Simulation summary

Task: estimate the r²SCAN result for Sr2CaTi3O9 in P4/mmm.
Answer: average volume of strontium atoms by Bader partitioning 15.5 Å³, average volume of calcium atoms by Bader partitioning 12.2 Å³, average volume of titanium atoms by Bader partitioning 6.6 Å³ and average volume of oxygen atoms by Bader partitioning 12.6 Å³

Q: What does r2SCAN+rVV10 give for CsTaSiS5 in P-1?
A: The average volume of cesium atoms by Bader partitioning is 36.0 Å³, the average volume of tantalum atoms by Bader partitioning is 12.1 Å³, the average volume of silicon atoms by Bader partitioning is 5.6 Å³ and the average volume of sulfur atoms by Bader partitioning is 29.9 Å³.

Q: What does r²SCAN give for Nb4N5 in I4/m?
A: The average volume of niobium atoms by Bader partitioning is 10.4 Å³ and the average volume of nitrogen atoms by Bader partitioning is 11.9 Å³.

Q: What does r2SCAN+rVV10 give for Na2SnGeP2 in P3m1?
A: The average volume of sodium atoms by Bader partitioning is 10.1 Å³, the average volume of tin atoms by Bader partitioning is 31.7 Å³, the average volume of germanium atoms by Bader partitioning is 27.0 Å³ and the average volume of phosphorus atoms by Bader partitioning is 30.1 Å³.

Q: What does r²SCAN give for Ba3MgPt2O9 in P63/mmc?
A: The average volume of barium atoms by Bader partitioning is 22.1 Å³, the average volume of magnesium atoms by Bader partitioning is 4.5 Å³, the average volume of platinum atoms by Bader partitioning is 11.5 Å³ and the average volume of oxygen atoms by Bader partitioning is 12.7 Å³.

Task: estimate the r²SCAN result for Ca2Pd5Ga5 in Pmmm.
Answer: average volume of calcium atoms by Bader partitioning 13.8 Å³, average volume of palladium atoms by Bader partitioning 20.1 Å³ and average volume of gallium atoms by Bader partitioning 17.0 Å³

Q: What does r²SCAN give for TlAg2GaF6 in R-3?
A: The average volume of thallium atoms by Bader partitioning is 27.0 Å³, the average volume of silver atoms by Bader partitioning is 20.6 Å³, the average volume of gallium atoms by Bader partitioning is 6.4 Å³ and the average volume of fluorine atoms by Bader partitioning is 13.3 Å³.

Q: What does r2SCAN+rVV10 give for anti-Th3P4-type Pr4As3?
A: The average volume of praseodymium atoms by Bader partitioning is 22.6 Å³ and the average volume of arsenic atoms by Bader partitioning is 31.9 Å³.